{"compound": "Ba₂InSi₃", "space_group": "Cm", "method": "PBEsol", "formation energy per atom [eV/atom]": -0.36}